{"formula": "RhCo3Ni2Al6 intermetallic", "sg": "I4/mmm", "xc": "r2SCAN meta-GGA", "total magnetic moment per atom [μB/atom]": 0.20}
{"formula": "vanadium indium oxide V2InO6", "sg": "C2/m", "xc": "TM", "total magnetic moment per atom [μB/atom]": 0.11}